We ran rev-vdW-DF2 on H-precovered Ru(0001) (11.8 H per nm²) with adsorbed RuOF₄ (simulation cell of 1.02 nm² in the surface plane) (remark: this method missed its lab check on clean surfaces) and found that its E_ads (negative if bound) is -3.05 eV and its ΔΔE_ads vs. clean surface (positive = weaker binding) is 1.56 eV. We ran r2SCAN+rVV10 on OH on As-S-dimer-terminated GaAs(100) with (2×2) periodicity (non-dissociative adsorption, θ = 0.78 nm⁻²) (remark: not checked against measurements; a self-trapped state could be lower; the gap nearly closes, so it's sensitive to the cell and method; a bond of the surface opens) and found that its adsorption energy E_ads (negative = exothermic) is -2.14 eV. When EtOH adsorbed on Pt(111), with a quarter layer of O in fcc hollows (2×2) (non-dissociative adsorption, θ = 0.94 nm⁻²) is calculated with r2SCAN+rVV10 (remark: not checked against measurements), the adsorption energy E_ads (negative = exothermic) is -0.88 eV. We ran vdW-DF2 on CoCp2 adsorbed on bare Pd(111) (non-dissociative adsorption, θ = 0.95 nm⁻²) (remark: the same calculation in r2SCAN+rVV10 missed its lab check; partly dissociated, with a bond stretched by over 18%) and found that its adsorption energy E_ads (negative = exothermic) is -0.88 eV. When Al(CH₃)₂Cl on N(CH₃)₂-covered, Al-terminated Al₃Ta(110) (N(CH₃)₂ coverage 3.6 nm⁻²) (simulation cell of 1.4 nm² in the surface plane) is calculated with RPBE//rev-vdW-DF2 (remark: the same calculation in rev-vdW-DF2 missed its lab check on clean surfaces), the E_ads (negative if bound) is 1.10 eV and the ΔΔE_ads vs. clean surface (positive = weaker binding) is 1.72 eV. We ran RPBE-D3//r2SCAN+rVV10 on InMe3 adsorbed on fluorinated hexagonal La2O3(0001), with 15.0 F per nm² (coverage 0.83 per nm², intact) (remark: not checked against measurements; one of several forms of this termination; the surface is metastable, as it has a lower form) and found that its adsorption energy E_ads (negative = exothermic) is -0.68 eV. When MoF6 adsorbed on bare bixbyite Y2O3(111) (coverage 0.52 per nm², intact) is calculated with HSE06-D3//r2SCAN+rVV10 (remark: not checked against measurements; at best metastable, as a reacted form is lower in r2SCAN+rVV10), the adsorption energy E_ads (negative = exothermic) is -3.30 eV. We ran r2SCAN+rVV10 on C2H6 adsorbed on hydroxylated bixbyite In2O3(111), with 3.4 bridging OH per nm² (coverage 0.56 per nm², intact) (remark: not checked against measurements) and found that its adsorption energy E_ads (negative = exothermic) is -0.39 eV. When AlH2(CH3) adsorbed on Al-terminated NiAl(100) is calculated with rev-vdW-DF2 (remark: this method missed its lab check), the E_ads (negative if bound) is -2.76 eV and the formation energy w.r.t. Al(s) + CH₄(g) + H₂(g) is -1.18 eV. We ran rev-vdW-DF2 on atomic I coadsorbed with a pre-existing Si adlayer (14.5 atoms nm⁻²) on Si-terminated tetragonal WSi₂(112) (simulation cell of 1.24 nm² in the surface plane) (remark: this method missed its lab check on clean surfaces; the search may have missed a lower arrangement of the layer) and found that its E_ads (negative if bound) is -2.78 eV and its ΔΔE_ads vs. clean surface (positive = weaker binding) is -0.03 eV. When cyclo[CH₂CH₂CH₂CH₂CH₂CH₂CH₂CH₂] on the Al/Cu-terminated η2-CuAl(001) surface (b < c < a setting) is calculated with r2SCAN+rVV10//rev-vdW-DF2 (remark: the same calculation in rev-vdW-DF2 missed its lab check), the E_ads (negative if bound) is -0.61 eV and the formation energy with CH₄(g) and H₂(g) as reference states is 5.58 eV. We ran optB88-vdW//rev-vdW-DF2 on Ti(N(CH3)2)2Cl2 adsorbed on Al-terminated γ-TiAl(110) precovered with 5.8 C2H5 per nm² (simulation cell of 1.37 nm² in the surface plane) (remark: the same calculation in rev-vdW-DF2 missed its lab check on clean surfaces; the surface itself rearranges; may include a further rebuilding of the surface) and found that its E_ads (negative if bound) is -0.81 eV. When hydroxylated α-Al₂O₃(0001) with 5.1 terminal OH and 5.1 bridging OH per nm², with NH₂ adsorbed (non-dissociative adsorption, θ = 0.73 nm⁻²) is calculated with RPBE-D3//r2SCAN+rVV10 (remark: not checked against measurements; at best metastable, as a reacted form is lower in r2SCAN+rVV10; a bond of the surface opens), the adsorption energy E_ads (negative = exothermic) is -0.90 eV. We ran optB88-vdW//rev-vdW-DF2 on H2O adsorbed on Mo(321) precovered with 2.4 (Cp) per nm² (1.67 nm² cell) (remark: the same calculation in rev-vdW-DF2 missed its lab check on clean surfaces; the layer has a lower arrangement that the search missed) and found that its E_ads (negative if bound) is -0.61 eV. We ran rev-vdW-DF2 on CH4 adsorbed on Al/Rh-terminated RhAl(110) precovered with 7.9 CH3 per nm² (1.01 nm² cell) (remark: this method missed its lab check on clean surfaces) and found that its E_ads (negative if bound) is -0.12 eV and its ΔΔE_ads vs. clean surface (positive = weaker binding) is 0.00 eV. When O₃ adsorbed on Ir(111) precovered with 2.5 Me-amd per nm² (1.61 nm² cell, Me-amd: N,N'-dimethylacetamidinate) is calculated with r2SCAN+rVV10//rev-vdW-DF2 (remark: the same calculation in rev-vdW-DF2 missed its lab check on clean surfaces; includes a transfer of charge that depends on the cell, and is probably overstated; an adsorbed state may be short-lived; only a state on top of the layer, and a chemisorbed one may have been missed; it may split as it lands), the E_ads (negative if bound) is -1.30 eV. We ran r2SCAN+rVV10 on C₂H₆/hydroxylated β-Ga₂O₃(010) with terminal and bridging OH coverages of 5.8 and 5.8 nm⁻² respectively (non-dissociative adsorption, θ = 0.73 nm⁻²) (remark: not checked against measurements) and found that its adsorption energy E_ads (negative = exothermic) is -0.35 eV. When Si2H6 adsorbed on Si-terminated CoSi2(111) precovered with 9.0 Cl per nm² (1.12 nm² cell) is calculated with RPBE//rev-vdW-DF2 (remark: the same calculation in rev-vdW-DF2 missed its lab check on clean surfaces; the surface itself rearranges; may include a further rebuilding of the surface), the E_ads (negative if bound) is 0.15 eV and the ΔΔE_ads vs. clean surface (positive = weaker binding) is -0.04 eV. When additional I adatom on Co/Si-terminated CoSi(100) already covered with 6.0 I per nm² (simulation cell of 1.17 nm² in the surface plane) is calculated with rev-vdW-DF2 (remark: this method missed its lab check on clean surfaces), the E_ads (negative if bound) is -1.41 eV and the ΔΔE_ads vs. clean surface (positive = weaker binding) is 1.30 eV. When TiF₄ adsorbed on the I-precovered Si-terminated C54-TiSi₂(111) surface (5.9 I/nm²) (simulation cell of 1.36 nm² in the surface plane) is calculated with rev-vdW-DF2 (remark: this method missed its lab check on clean surfaces; the layer has a lower arrangement that the search missed), the E_ads (negative if bound) is -0.28 eV and the ΔΔE_ads vs. clean surface (positive = weaker binding) is -0.05 eV. We ran r2SCAN+rVV10//rev-vdW-DF2 on IrF₆* on Al/Ir-terminated IrAl(110) with Ir* preadsorbed at 15.6 nm⁻² (simulation cell of 1.02 nm² in the surface plane) (remark: the same calculation in rev-vdW-DF2 missed its lab check on clean surfaces) and found that its E_ads (negative if bound) is -2.81 eV. When SiMe4 adsorbed on bare Cu(100) (non-dissociative adsorption, θ = 0.99 nm⁻²) is calculated with r2SCAN+rVV10 (remark: this method missed its lab check), the adsorption energy E_ads (negative = exothermic) is -0.50 eV. When PH3 adsorbed on hydroxylated MgO(111), with 13.1 bridging OH per nm² (coverage 1.09 per nm², intact) is calculated with rev-vdW-DF2//r2SCAN+rVV10 (remark: not checked against measurements), the adsorption energy E_ads (negative = exothermic) is -0.17 eV. When SiH3Cl adsorbed on Si-terminated IrSi(011) (axes b < a < c) precovered with 2.5 CH2CHCH2 per nm² (1.57 nm² cell) is calculated with RPBE//rev-vdW-DF2 (remark: the same calculation in rev-vdW-DF2 missed its lab check on clean surfaces), the E_ads (negative if bound) is 0.20 eV. When octafluorocyclobutane adsorbed on bare In0.5Ga0.5As(110) (non-dissociative adsorption, θ = 0.69 nm⁻²) is calculated with r2SCAN+rVV10 (remark: this method missed its lab check; the alloy is an ordered stand-in), the adsorption energy E_ads (negative = exothermic) is -0.44 eV. We ran optB88-vdW//rev-vdW-DF2 on Hhfac adsorbed on Al/Cu-terminated θ-CuAl2(101) (Hhfac: hexafluoroacetylacetone (enol)) (remark: the same calculation in rev-vdW-DF2 missed its lab check) and found that its E_ads (negative if bound) is -2.05 eV and its formation energy with H₂O(g), CH₄(g), HF(g) and H₂(g) as reference species is 7.49 eV. We ran optB88-vdW//rev-vdW-DF2 on Sc(N(CH3)2)3 adsorbed on Al/Sc-terminated Al3Sc(111) precovered with 10.3 Sc per nm² (simulation cell of 2.03 nm² in the surface plane) (remark: the same calculation in rev-vdW-DF2 missed its lab check on clean surfaces) and found that its E_ads (negative if bound) is -4.71 eV and its ΔΔE_ads vs. clean surface (positive = weaker binding) is -1.78 eV. When TDMAZ on clean Al(111) (non-dissociative adsorption, θ = 0.91 nm⁻²) is calculated with r2SCAN+rVV10 (remark: this method missed its lab check), the adsorption energy E_ads (negative = exothermic) is -1.96 eV. When NO adsorbed on bare monoclinic HfO2(001) (coverage 0.95 per nm², intact) is calculated with HSE06-D3//r2SCAN+rVV10 (remark: not checked against measurements; the surface is metastable, as it has a lower form; a bond of the surface opens), the adsorption energy E_ads (negative = exothermic) is -1.09 eV. When NF₃ adsorbed on GaN(0001) with OH on 3/4 of the top Ga atoms and H₂O on the remaining 1/4 (non-dissociative adsorption, θ = 0.95 nm⁻²) is calculated with RPBE-D3//r2SCAN+rVV10 (remark: not checked against measurements; the slab has an unscreened polarization field; the surface is metastable, as it has a lower form; at best metastable, as a reacted form is lower in r2SCAN+rVV10), the adsorption energy E_ads (negative = exothermic) is -0.11 eV. When CO-precovered Rh(111) (9.9 CO per nm²) with adsorbed NO (simulation cell of 1.01 nm² in the surface plane) is calculated with r2SCAN+rVV10//rev-vdW-DF2 (remark: the same calculation in rev-vdW-DF2 missed its lab check on clean surfaces; the slab's lower magnetic state isn't used), the E_ads (negative if bound) is -2.22 eV and the ΔΔE_ads vs. clean surface (positive = weaker binding) is 0.55 eV. We ran r2SCAN+rVV10//rev-vdW-DF2 on Ni(CH₂CHCH₂)₂ on CH₂CHCH₂-covered, Si-terminated NiSi₂(111) (CH₂CHCH₂ coverage 5.2 nm⁻²) (simulation cell of 1.15 nm² in the surface plane) (remark: the same calculation in rev-vdW-DF2 missed its lab check on clean surfaces; the surface itself rearranges; it may split as it lands; the layer has a lower arrangement that the search missed; the search may have missed a lower arrangement of the layer) and found that its E_ads (negative if bound) is -0.63 eV.